Calculated properties

formula; space group; case; functional; remark; result; lab value
cubic Laves phase HfW2; -; Sc replacing Hf, 1 out of 8; r2SCAN; -; "a-axis lattice constant 7.590 angstrom; average bond length at the dopant site (16 nearest neighbors) 3.185 angstrom; change in cell volume per atom 0.117 %"; -
monoclinic Ga4GeS8(110) surface; C2/m; 3.5 Å slab; PBE+D3(BJ); doubtful: the cells may differ in a second way, such as a distortion that only some of them made, so their differences needn't come from the stated change; ionization energy 6.16 eV; -
SnSi7; Cm; Ga substituting for Si (site 1 of 7), 14.3% Ga; PBEsol; doubtful; "average bond length at the dopant site (4 nearest neighbors) 2.485 angstrom; change in cell volume per atom 1.840 %"; -
tetragonal Hf3TiC2N2; P4mm; -; PBE; -; frequency of the lowest Γ-point optical mode (negative values denote imaginary frequencies) 107.3 cm⁻¹; -
PbSe; Cmcm; -; HSE06@PBE; -; calculated minimum direct energy gap 1.199 eV; PbSe (rocksalt, Fm-3m): smallest direct gap = 0.29 eV (300 K, direct)
monoclinic In3Al2P5; Cm; -; PBE+D3(BJ); doubtful; effective mass of electrons 0.38 m₀; -
KAlF4; I-4m2; (100) surface, 11.0 Å film; PBE; -; surface energy 0.16 J m-2; -
trigonal TiW2(0001) surface; P-3m1; 13.7 Å slab; PET-MAD-S 1.6 (machine-learned potential); -; surface energy 4.04 J m-2; -